Computed values

With r2SCAN, we obtain for the lithium silver scandium fluoride LiAg₂ScF₆ [P2₁/c, #14] a formation energy of -2.81 eV per atom.
Calculations on the nickel germanide Ni₃Ge [Pmmn, #59] with r2SCAN yield a formation energy of -0.21 eV per atom. Experiment gives Ni3Ge (Pm-3m) a formation enthalpy of -117 kJ/mol.